{"compound": "AgBF6Pb", "space_group": "P1", "method": "r2SCAN+rVV10", "average Ag Bader charge [e]": 0.79, "average Pb Bader charge [e]": 1.65, "average B Bader charge [e]": 2.52, "average F Bader charge [e]": -0.83}
{"compound": "Al4ScW2", "space_group": "I4/mmm", "method": "DFT-r2SCAN", "450 nm reflectance [%]": 46, "550 nm reflectance [%]": 46, "633 nm reflectance [%]": 53, "650 nm reflectance [%]": 52}
{"compound": "Cr3Cu3Li4O16Sb2", "space_group": "Cm", "method": "r2SCAN+U", "magnetic moment [Bohr magnetons per atom]": 0.11}
{"compound": "MnSn3Ti5", "space_group": "P63/mcm", "method": "DFT-r2SCAN", "magnetic moment [Bohr magnetons per atom]": 0.00}
{"compound": "Ba2GeOZn", "space_group": "P21/m", "method": "r2SCAN+rVV10", "occupation n_4p per Ge atom": 4.2, "band center ε_4p − E_VBM of occupied Ge states [eV]": -1.24, "occupation n_2p per O atom": 5.3, "band center ε_2p − E_VBM of occupied O states [eV]": -3.79}
{"compound": "As2Li3Ra", "space_group": "C2/m", "method": "DFT-r2SCAN", "average Li Bader charge [e]": 0.86, "average Ra Bader charge [e]": 1.30, "average As Bader charge [e]": -1.94}
{"compound": "O6SnTi2", "space_group": "P-31m", "method": "DFT-r2SCAN", "band-gap shift per unit pressure [meV/GPa]": 13.9, "computed volumetric deformation potential of the energy gap [eV]": -3.04, "computed slope of the minimum direct gap vs. ln(V/V_0) [eV]": -3.91, "incompressibility K [GPa]": 219}
{"compound": "BaCuSe4Te2", "space_group": "I-42m", "method": "r2SCAN+rVV10", "main component V_zz of the EFG tensor at Ba [×10²¹ V/m²]": -2.50, "barium electric field gradient (EFG) asymmetry parameter": 0.00, "magnitude of C_Q(Ba) [MHz]": 14.2, "Ba NQR frequency ν_NQR (highest line) [MHz]": 7.12, "main component V_zz of the EFG tensor at Cu [×10²¹ V/m²]": -1.03, "copper electric field gradient (EFG) asymmetry parameter": 0.00}
{"compound": "Br4NbRbS", "space_group": "C2", "method": "r2SCAN with spin–orbit coupling", "energy separation of the spin-split valence bands [meV]": 44, "SOC-induced conduction-band spin splitting [meV]": 2, "coefficient α of the linear-in-k spin splitting in the conduction band [eV Å]": 0.07}
{"compound": "TlCuMn2Cl8", "space_group": "P-3", "method": "r2SCAN+U+rVV10", "main component V_zz of the EFG tensor at Mn [×10²¹ V/m²]": -1.28, "manganese electric field gradient (EFG) asymmetry parameter": 0.00, "magnitude of C_Q(Mn) [MHz]": 10.2, "Mn NQR frequency ν_NQR (highest line) [MHz]": 3.06}
{"compound": "Pt6SbSiSr2", "space_group": "C2/m", "method": "DFT-r2SCAN", "ΔE_f [eV per atom]": -0.79}
{"compound": "NRhZr6", "space_group": "P-1", "method": "DFT-r2SCAN", "bare plasma frequency ω_pl [eV]": 2.62, "√⟨v_F²⟩ [×10⁵ m/s]": 2.79, "resistivity–mean free path product (ρλ) [×10⁻¹⁶ Ω m²]": 21.6, "lowest plasma frequency ω_p [eV]": 2.20, "ω_p,max [eV]": 3.09, "ρλ product along the best axis [×10⁻¹⁶ Ω m²]": 16.2}